{"formula": "beta-Si3N4", "case": "C replacing N paired with Ge replacing Si (CN–GeSi), lowest-energy configuration for each charge state", "xc": "HSE06", "remark": "the supercell may bias an open shell's anisotropy; its two charges lie on unlike sites or axes; not checked against measurements", "defect level E(0/-1) − E_v, hydrostatic strain with ΔV/V₀ = -1.5% [eV]": 2.035, "defect level E(0/-1) − E_v, hydrostatic strain with ΔV/V₀ = +1.5% [eV]": 2.050, "ε(0/-1) − E_VBM at -2% biaxial (001) strain [eV]": 1.825, "ε(0/-1) − E_VBM at +2% biaxial (001) strain [eV]": 2.259, "thermodynamic transition level (0/-1) relative to the valence band maximum, uniaxial stress along [100] giving -1% strain, energetically preferred orientation [eV]": 1.955, "thermodynamic transition level (0/-1) relative to the valence band maximum, uniaxial stress along [100] giving +1% strain, energetically preferred orientation [eV]": 2.048}
{"formula": "rhombohedral AlLaO3", "sg": "R-3c, rhombohedral", "case": "Mg replacing Al paired with Si replacing Al (MgAl–SiAl), lowest-energy configuration for each charge state", "xc": "HSE06", "remark": "rough, as the host's stress is far from linear; the supercell may bias an open shell's anisotropy; not checked against measurements", "defect level E(+1/0) − E_v, hydrostatic strain with ΔV/V₀ = -1.5% [eV]": 0.193, "defect level E(+1/0) − E_v, hydrostatic strain with ΔV/V₀ = +1.5% [eV]": 0.224, "ε(+1/0) − E_VBM at +2% biaxial (001) strain [eV]": 0.238, "thermodynamic transition level (+1/0) relative to the valence band maximum, uniaxial stress along [100] giving -1% strain, energetically preferred orientation [eV]": 0.106, "thermodynamic transition level (+1/0) relative to the valence band maximum, uniaxial stress along [100] giving +1% strain, energetically preferred orientation [eV]": 0.178}
{"formula": "Ge", "case": "substitutional N atom paired with a substitutional Si atom (NGe–SiGe), lowest-energy configuration for each charge state", "xc": "HSE06", "defect level E(0/-1) − E_v, hydrostatic strain with ΔV/V₀ = -1.5% [eV]": 0.277, "defect level E(0/-1) − E_v, hydrostatic strain with ΔV/V₀ = +1.5% [eV]": 0.302, "ε(0/-1) − E_VBM at -2% (001) biaxial strain, lowest-energy orientation [eV]": 0.142, "ε(0/-1) − E_VBM at +2% (001) biaxial strain, lowest-energy orientation [eV]": 0.116, "thermodynamic transition level (0/-1) relative to the valence band maximum, uniaxial stress along [110] giving -1% strain, energetically preferred orientation [eV]": 0.201, "thermodynamic transition level (0/-1) relative to the valence band maximum, uniaxial stress along [110] giving +1% strain, energetically preferred orientation [eV]": 0.231}
{"formula": "monoclinic HfO2", "case": "La replacing Hf paired with a H interstitial (La_Hf–H_i), lowest-energy configuration for each charge state", "xc": "HSE06", "remark": "the supercell may bias an open shell's anisotropy; not checked against measurements", "defect level E(+1/0) − E_v, hydrostatic strain with ΔV/V₀ = -1.5% [eV]": 0.521, "defect level E(+1/0) − E_v, hydrostatic strain with ΔV/V₀ = +1.5% [eV]": 0.515, "ε(+1/0) − E_VBM at -2% biaxial (001) strain [eV]": 0.655, "ε(+1/0) − E_VBM at +2% biaxial (001) strain [eV]": 0.417, "CTL (+1/0) referenced to the valence band edge at -1% strain, uniaxial loading along [100] [eV]": 0.582, "CTL (+1/0) referenced to the valence band edge at +1% strain, uniaxial loading along [100] [eV]": 0.439}
{"formula": "GaN", "case": "Cd replacing Ga paired with Si replacing Ga (CdGa–SiGa), lowest-energy configuration for each charge state", "xc": "HSE06", "remark": "not checked against measurements", "defect level E(+1/0) − E_v, hydrostatic strain with ΔV/V₀ = -1.5% [eV]": 0.148, "defect level E(+1/0) − E_v, hydrostatic strain with ΔV/V₀ = +1.5% [eV]": 0.165, "ε(+1/0) − E_VBM at -2% biaxial (001) strain [eV]": 0.137, "ε(+1/0) − E_VBM at +2% biaxial (001) strain [eV]": 0.067, "thermodynamic transition level (+1/0) relative to the valence band maximum, uniaxial stress along [100] giving -1% strain, energetically preferred orientation [eV]": 0.139, "thermodynamic transition level (+1/0) relative to the valence band maximum, uniaxial stress along [100] giving +1% strain, energetically preferred orientation [eV]": 0.150}
{"formula": "cubic Sc2O3", "sg": "Ia-3", "case": "F on O's site next to N on O's site, in its lowest form at each charge", "xc": "HSE06", "remark": "the supercell may bias an open shell's anisotropy; not checked against measurements", "defect level E(0/-1) − E_v, hydrostatic strain with ΔV/V₀ = -1.5% [eV]": 5.638, "defect level E(0/-1) − E_v, hydrostatic strain with ΔV/V₀ = +1.5% [eV]": 5.525, "ε(0/-1) − E_VBM at -2% (001) biaxial strain, lowest-energy orientation [eV]": 5.588, "ε(0/-1) − E_VBM at +2% (001) biaxial strain, lowest-energy orientation [eV]": 5.387, "thermodynamic transition level (0/-1) relative to the valence band maximum, uniaxial stress along [110] giving -1% strain, energetically preferred orientation [eV]": 5.571, "thermodynamic transition level (0/-1) relative to the valence band maximum, uniaxial stress along [110] giving +1% strain, energetically preferred orientation [eV]": 5.546}
{"formula": "c-In2O3", "case": "Zr replacing In paired with an O self-interstitial (Zr_In–O_i), lowest-energy configuration for each charge state", "xc": "HSE06", "remark": "not checked against measurements", "defect level E(+1/-1) − E_v, hydrostatic strain with ΔV/V₀ = -1.5% [eV]": 2.080, "defect level E(+1/-1) − E_v, hydrostatic strain with ΔV/V₀ = +1.5% [eV]": 2.079, "ε(+1/-1) − E_VBM at -2% (001) biaxial strain, lowest-energy orientation [eV]": 2.081, "ε(+1/-1) − E_VBM at +2% (001) biaxial strain, lowest-energy orientation [eV]": 2.068, "thermodynamic transition level (+1/-1) relative to the valence band maximum, uniaxial stress along [110] giving -1% strain, energetically preferred orientation [eV]": 2.070, "thermodynamic transition level (+1/-1) relative to the valence band maximum, uniaxial stress along [110] giving +1% strain, energetically preferred orientation [eV]": 2.076}
{"formula": "Si", "case": "substitutional Pt atom paired with a Na interstitial (Pt_Si–Na_i), lowest-energy configuration for each charge state", "xc": "HSE06", "remark": "the spin is unsure", "defect level E(+1/0) − E_v, hydrostatic strain with ΔV/V₀ = -1.5% [eV]": 0.544, "defect level E(+1/0) − E_v, hydrostatic strain with ΔV/V₀ = +1.5% [eV]": 0.544, "ε(+1/0) − E_VBM at -2% (001) biaxial strain, lowest-energy orientation [eV]": 0.538, "ε(+1/0) − E_VBM at +2% (001) biaxial strain, lowest-energy orientation [eV]": 0.306, "thermodynamic transition level (+1/0) relative to the valence band maximum, uniaxial stress along [110] giving -1% strain, energetically preferred orientation [eV]": 0.482, "thermodynamic transition level (+1/0) relative to the valence band maximum, uniaxial stress along [110] giving +1% strain, energetically preferred orientation [eV]": 0.493}